Simulation summary

With r2SCAN meta-GGA, we obtain for an O atom (bonded to 1 In, 2 Ga and 1 Zn; 2.75 Å from the defect) at interstitial H (charge -1; as H on metal; nearest metals Ga at 1.7 Å, Zn at 1.7 Å, Ga at 3.0 Å, In at 3.3 Å and Ga at 3.4 Å) in InGaZnO₄ in the amorphous state (remark: such values missed their lab check; a learned potential made the glass; the structure isn't a minimum in HSE06; usually not the lowest form at this charge) a C_Q(¹⁷O) of -3.08 MHz and an electric-field-gradient (EFG) asymmetry η of 0.50.